Simulation summary

[HSE06+D3(BJ)] ordered Zr0.5Ti0.5Se2 (P2/m), -3% biaxial strain in the (100) plane: theoretical band gap = 0.00 eV
[EAM (force field)] PtPd6Cu (Fm-3m): longitudinal wave speed cL in a polycrystal = 4.480 km/s, S-wave velocity of the polycrystalline material = 2.091 km/s, Debye temperature (elastic) = 288.6 K
[r2SCAN] Ba3Sb2O8 (R-3m), +1.2% biaxial strain in the (0001) plane (remark: without LO-TO splitting): maximum zone-center phonon frequency (no LO-TO splitting) = 774 cm⁻¹
[TPSS] Hf3SnS8 (P2) (remark: doubtful: it includes the strain energy of another functional's geometry): ΔEf = -1.19 eV atom⁻¹